gas-phase reaction Ta(CH2SiMe3)Cl4 → TaCl4 + CH2SiMe3 / PBE0-D3(BJ) / interatomic distance from tantalum to the carbon atom of the leaving ligand in the reactant: 2.088 angstrom / total Wiberg-Mayer bond order to the leaving ligand: 0.99 / compliance-based force constant of the bond that breaks: 222 N/m / net charge on the dissociating ligand in the undissociated reactant from Bader analysis: -0.30 e / D<sub>e</sub> to unrelaxed fragments: 378 kJ mol⁻¹
solid Zn(Et)2, molecular crystal, space group I41md, 2 formula units per primitive cell / rev-vdW-DF2 (remark: this method missed its lab check on differences between like compounds) / ZPE correction to the sublimation energy: -3.3 kJ mol⁻¹
Mn substituting for Al at the (211) twin boundary in θ-CuAl2, 2.71 solute atoms per nm² / DFT-PBEsol (remark: may include another fault beside the boundary) / manganese solute magnetic moment: 3.14 μ_B
Hf<sub>0.5</sub>Zr<sub>0.5</sub>O<sub>2</sub> (polar orthorhombic Pca2₁) doped with Co on 3.12% of the cation sublattice and charge-balanced by vacancies on 1.56% of O sites, stress-free, one quasi-random Zr16Hf15CoO63 cell / DFT-HSE06 (remark: not checked against measurements) / ε<sub>∞</sub> (mean): 4.52
polar orthorhombic (Pca21) ZrO2 with Ce on 6.25% of the cation sites, (001) film at +1% biaxial strain, one quasi-random Zr30Ce2O64 cell, uniform polarization reversal with the polar and spacer layers swapping roles / DFT-r2SCAN (remark: the same calculation in r2SCAN+rVV10 missed its lab check; real films switch at far lower fields) / theoretical intrinsic coercivity from the steepest slope of the polarization-reversal path, forward: 8.2 MV/cm / intrinsic switching field from the maximum slope of the energy path, backward: 8.0 MV/cm
reaction PtOCl<sub>2</sub>(g) + e⁻ → PtOCl⁺(g) + Cl(g) + 2e⁻ / ωB97M-V//ωB97X-D3(BJ) (remark: not checked against measurements; a ground state's spin is unsure) / thermochemical onset at 0 K: 12.61 eV
reaction tmeda* → CH3N(CH3)CH2CHN(CH3)CH3* + H* on Si-terminated CoSi2(111), tmeda: tetramethylethylenediamine / rev-vdW-DF2 / TS C···H distance (bond cleavage): 1.43 angstrom / ν‡ (magnitude of the imaginary frequency, fixed slab): 803 cm^-1 / net Bader charge of the adsorbate at the transition state: -0.16 e / zero-point vibrational energy correction to the forward reaction barrier: -0.16 eV
amorphous SiO<sub>2</sub> with 4.1×10¹⁴ OH/cm², tetraisopropoxohafnium adsorbed, 1.45 nm² cell / ωB97M-V//r²SCAN+rVV10 (remark: not checked against measurements; one patch of a glass that a learned potential made; the slab has a lower form) / energy of molecular adsorption, with negative values meaning bound: -1.64 eV
reduced-density amorphous InGaZnO<sub>4</sub> (ρ = 4.75 g cm⁻³), O atom (neighbours Ga at 1.84 Å (which has 4 O), In at 2.17 Å (5 O), In at 2.27 Å (4 O); 3.09 Å from the defect) at an O vacancy (charge +1; the missing O was bonded to 3 In and 1 Ga; nearest metals In at 2.0 Å, In at 2.3 Å, In at 2.5 Å, Ga at 2.7 Å and Zn at 3.5 Å) / DFT-r2SCAN (remark: a learned potential made the glass; this form is never the stable one in HSE06) / spin-up minus spin-down s-electron count in the atomic PAW sphere: 0.010 electrons / p component of the local spin magnetization in the PAW sphere: 0.055 electrons
Pca2₁ ZrO<sub>2</sub> with Si on 6.25% and Ce on 6.25% of the cation sites, stress-free, one quasi-random Zr28Si2Ce2O64 cell / DFT-PBEsol (remark: not checked against measurements) / ε<sub>∞</sub> (mean): 5.59
wz-GaN:Zn,Nb with 4.17% Zn and 2.08% Nb as percentages of all cation sites, stress-free, one quasi-random Ga45Zn2NbN48 cell / r²SCAN+rVV10 / mean Ga charge state from Bader partitioning, positive for electron loss: 1.67 e / mean Zn charge state from Bader partitioning, positive for electron loss: 1.12 e / mean Nb charge state from Bader partitioning, positive for electron loss: 2.38 e / mean N charge state from Bader partitioning, positive for electron loss: -1.66 e
Hf<sub>0.5</sub>Zr<sub>0.5</sub>O<sub>2</sub> in the orthorhombic Pbcn structure with 12.5% Sc and 12.5% Nb substitution on the cation sublattice, stress-free, one quasi-random Hf12Zr12Sc4Nb4O64 cell / HSE06 on r²SCAN+rVV10 geometries (remark: not checked against measurements) / energy relative to the polar orthorhombic Pca2_1 phase: -14.4 meV per formula unit
the reaction CH3CH(CH3)NCH2* → CH3CH(CH3)NCH* + H* on Ni/Si-terminated NiSi(111) / rev-vdW-DF2 (remark: this method missed its lab check) / E<sub>TS</sub> − E<sub>IS</sub>, with the adsorbed reactant as initial state: 0.80 eV / transition-state energy referenced to the vapor-phase reactant: -1.70 eV
gas-phase reaction Be(OiPr)2 → BeH(OiPr) + Me2CO / transition-state theory on ωB97M-V//PBE0-D3(BJ) (remark: not checked against measurements; the saddle lies below the separated products) / log10 k<sub>uni</sub> (s⁻¹) in the high-pressure limit at 200 °C: -4.7 / log10 k<sub>uni</sub> (s⁻¹) in the high-pressure limit at 300 °C: -1.5 / log10 k<sub>uni</sub> (s⁻¹) in the high-pressure limit at 400 °C: 0.7
the gas-phase ion-pair formation e⁻ + Mo(NtBu)2H → Mo(NtBu)2⁺ + H⁻ + e⁻ / PBE0-D3(BJ)//ωB97X-D3(BJ) (remark: not checked against measurements) / thermochemical onset at 0 K: 8.58 eV
B4C (Cm), interstitial P, with the pure elements as reservoirs / r²SCAN with HSE06 band edges (remark: a lower state may be missing; not checked against measurements) / formation energy for E<sub>F</sub> in the middle of the band gap: 6.67 eV / ground-state defect charge for E<sub>F</sub> − E<sub>V</sub> = E<sub>g</sub>/2: 0.00 e
reaction NbO<sub>2</sub>Br(g) + e⁻ → NbO<sub>2</sub>⁺(g) + Br⁻(g) + e⁻ / ωB97M-V//ωB97X-D3(BJ) (remark: not checked against measurements) / thermochemical onset at 0 K: 8.59 eV
cobalt (P6<sub>3</sub>/mmc), (0001) cleavage with H occupying interstitial sites on the fracture plane, 38.25 H per nm² or 2 per primitive cell of the plane, neutral cell, cut between atomic planes 1.98 Å apart, with H in the crystal before cleaving / DFT-PBEsol / net Bader charge of hydrogen: -0.24 e / minimum H-Co distance: 1.79 angstrom / μ(H): 0.01 μ_B / expansion perpendicular to the sheet: 0.40 angstrom
[VO(C<sub>2</sub>H<sub>5</sub>NO<sub>2</sub>)(OH)<sub>2</sub>(H<sub>2</sub>O)<sub>2</sub>]⁺ dissolved in water, distorted octahedral, singlet, ligand bound by 1 carboxyl O, protonated at amine N; ligand, in any protonation state: glycinate / ωB97M-V/SMD//B3LYP-D4 with no outer waters / WBI of the V–O bond to the ligand's carboxyl group: 0.41 / V–O(oxo) WBI: 2.14 / minimum V–OH Wiberg bond order: 0.91 / largest V–O(hydroxo) Wiberg bond index: 0.97 / lowest V–OH2 Wiberg bond index: 0.14 / highest Wiberg bond index (WBI) between V and a coordinated water molecule: 0.24
aqueous cleavage of the Si-Si bond of Si(OH)-Si under the dimer of a nine-atom cage cut from Si(100) and capped with H (a cluster model of silicon) by F⁻, 3 further explicit waters, etchant at 1 mol/L, associative path / ωB97M-V/SMD//B3LYP-D4 (remark: this method missed its lab check) / G(product complex) − G(separated reactants) at 25 °C: -56.2 kJ mol⁻¹
the reaction CH3CH(CH3)NC(CH3)NC(CH3)CH3* → CH3CH(CH3)NC(CH3)NC(CH2)CH3* + H* on Cu(111) / optB88-vdW//rev-vdW-DF2 (remark: the same calculation in rev-vdW-DF2 missed its lab check) / E<sub>TS</sub> − E<sub>IS</sub>, with the adsorbed reactant as initial state: 0.63 eV / transition-state energy referenced to the vapor-phase reactant: -0.48 eV
gaseous c-C4F6, name: hexafluorocyclobutene / binary-encounter-Bethe (BEB) theory on Hartree-Fock orbitals with an ωB97M-V threshold (remark: not checked against measurements) / total ionization cross section at an incident electron energy of 100 eV: 10.6 Å² / total ionization cross section at an incident electron energy of 200 eV: 9.98 Å² / total ionization cross section at an incident electron energy of 500 eV: 6.70 Å² / total ionization cross section at an incident electron energy of 1000 eV: 4.29 Å²
Si(100) 2×1 with both atoms of every dimer bearing one Cl, etch step (*Si)2SiCl2 → the surface without it + SiCl2(g) (SiCl2 leaving; once the site has reacted with 1 HCl), 1.18 nm² cell / HSE06-D3(BJ)//r²SCAN+rVV10 with a ωB97M-V cluster correction (remark: r2SCAN+rVV10 missed its lab check on desorption; includes the strain of a crowded layer) / net reaction energy after product desorption: 2.93 eV / desorption energy of the volatile product: 0.66 eV
a-GaZnO (Ga:Zn = 1:5), O atom (bonded to 1 Ga and 3 Zn; 3.53 Å from the defect) at interstitial H (charge -1; as a hydroxyl; nearest metals Zn at 2.2 Å, Ga at 2.3 Å, Zn at 2.5 Å, Zn at 2.6 Å and Zn at 2.7 Å) / DFT-r2SCAN (remark: such values missed their lab check; a learned potential made the glass; metals trap two of the electrons, and in HSE06 such forms are almost never as stable as charge +1; includes a lasting rearrangement of the glass) / ¹⁷O NMR quadrupolar coupling parameter C_Q: -2.88 MHz / EFG tensor asymmetry: 0.60
gaseous CuCp(NMe3), name: (cyclopentadienyl)(trimethylamine)copper / ωB97M-V without VV10//ωB97X-D3(BJ) (remark: not checked against measurements) / orientationally averaged static electronic polarizability: 18.6 Å^3
amorphous phase of TiSi<sub>2</sub>O<sub>6</sub>, one H2 molecule, at one cell's lowest site, centred 2.41 Å from the nearest atom of the undisturbed glass, closest contact H to O 2.29 Å / PBE0-D3(BJ) on r²SCAN+rVV10 geometries (remark: not checked against measurements; a learned potential made the glass) / solution energy (relative to the free gas, negative if bound): -0.18 eV
amorphous 2:1:1 indium-gallium-zinc oxide, hydroxyl's O at interstitial H (charge -1; with two electrons trapped on metals) / r²SCAN ΔSCF (remark: a learned potential made the glass; most sites may ionize in a larger cell; some sites aren't minima in HSE06; most sites include a lasting rearrangement of the glass; most sites are probably less stable than at charge +1) / O 1s binding energy shift scatter (1σ, 27 sites): 0.58 eV
InP(001) 2×2 surface under H coverage, reaction GaCH3(g) + H* → GaH(CH3)* (insertion in a surface bond) at a surface P atom, one H on each dimer, 1.39 nm² cell / RPBE//r²SCAN+rVV10 (remark: not checked against measurements) / activation energy from the adsorbed state: 0.36 eV / ΔE<sub>TS</sub> with reactants at infinite separation as reference: 0.33 eV / reverse activation energy: 1.20 eV
gallium arsenide, V<sub>Ga</sub>, in its lowest form at each charge / DFT-HSE06 / (2−/3−) CTL above the VBM: 0.71 eV / pressure coefficient of the (-2/-3) charge transition level with respect to the valence band edge: -3 meV/GPa / rate of change with pressure of E<sub>C</sub> − E<sub>T</sub> for the (-2/-3) level: 120 meV/GPa
the gas-phase reaction HF + cyclo[NHSiH2NHSiH2] → NH2SiH2NHSiH2F, second reactant: a molecular model of a silazane ring of two Si; surface modeled: silicon nitride / ωB97M-V//ωB97X-D3(BJ) (remark: not checked against measurements; a structure keeps a stray imaginary mode) / reaction enthalpy ΔH<sub>r</sub> (298 K): -179.3 kJ mol⁻¹ / molar Gibbs energy change on reaction at 100 °C and a pressure of 1 bar: -138.8 kJ mol⁻¹ / molar Gibbs energy change on reaction at 200 °C and a pressure of 1 bar: -127.4 kJ mol⁻¹ / molar Gibbs energy change on reaction at 300 °C and a pressure of 1 bar: -115.8 kJ mol⁻¹ / molar Gibbs energy change on reaction at 400 °C and a pressure of 1 bar: -104.3 kJ mol⁻¹
interstitial H at the interfaces of Si<sub>3</sub>N<sub>4</sub> on both polar surfaces of Al<sub>0.25</sub>Ga<sub>0.75</sub>N, 1.7 Å into the amorphous Si3N4 from interface 1, the metal face, (0001), of Al0.25Ga0.75N against Si3N4, bonded to 1 N at charge +1, bonded to 1 Ga at charge -1 / TASK (remark: one site in one model; shallow levels aren't counted; the defect moves or rebonds away from this site) / equilibrium charge state with E<sub>F</sub> = E<sub>VBM</sub> of Al<sub>0.25</sub>Ga<sub>0.75</sub>N: 1 e / q(E<sub>F</sub> = E<sub>CBM</sub>), Al<sub>0.25</sub>Ga<sub>0.75</sub>N: -1 e
the gas-phase dissociative ionization e⁻ + Al(NEtMe2) → Al⁺ + NEtMe2 + 2 e⁻ / ωB97M-V//ωB97X-D3(BJ) (remark: not checked against measurements; unsure, as CCSD(T) disagrees) / thermochemical onset at 0 K: 6.24 eV